First-principles data

When electrons in Rb2Al2Sb2O7 (space group P-3m1) is calculated with r2SCAN+SOC, the Seebeck coefficient at 600 K (doping 1e+18 per cm³) is -615 μV/K, the Seebeck coefficient at 600 K (doping 1e+19 per cm³) is -418 μV/K, the Seebeck coefficient at 600 K (doping 1e+20 per cm³) is -227 μV/K and the Seebeck coefficient at 600 K (doping 1e+21 per cm³) is -76 μV/K.

When holes in Mg2AlSbO6 (space group R3) is calculated with HSE06+SOC, the Seebeck coefficient at 600 K (doping 1e+18 per cm³) is 832 μV/K, the Seebeck coefficient at 600 K (doping 1e+19 per cm³) is 634 μV/K, the Seebeck coefficient at 600 K (doping 1e+20 per cm³) is 436 μV/K and the Seebeck coefficient at 600 K (doping 1e+21 per cm³) is 245 μV/K.